DFT results

Within HSE06, KIn3I4 (space group Cmmm, orthorhombic) is found to have a V/N of 44.2 A^3/atom.

CoInAlSe4 (space group I-4, tetragonal) was studied in r²SCAN, where its V/N equals 25.7 A^3/atom.

TiCo4Ge3 (space group I4/mmm, tetragonal) was studied in r²SCAN, where its average DOS within approximately ±0.2 eV of the Fermi level equals 0.250 states/eV per atom, its spin polarisation near the Fermi level equals 75.94 % and its largest local magnetic moment (spin contribution) equals 1.054 Bohr magnetons.

Within PBEsol, ScIn2AlGaN5 (space group Cm, monoclinic) is found to have an electron effective mass m* of 0.23 mₑ.